Compound	Symmetry	System	experiment	Theory	Remark	Result
orthorhombic Al2InAs2Sb	Imm2	Pb incorporated on the Al sublattice (next to 4 As), substitution level 1/10	-	LDA	doubtful	cell spin magnetic moment 0.000 μB; largest atomic spin magnetic moment 0.000 μB
β-TaNO	-	-	band gap 2.5 eV (approximate value)	HSE06	-	calculated largest eigenvalue gap in the neighborhood of the Fermi level 3.073 eV; calculated energy of the lowest unoccupied state relative to the highest occupied state 3.073 eV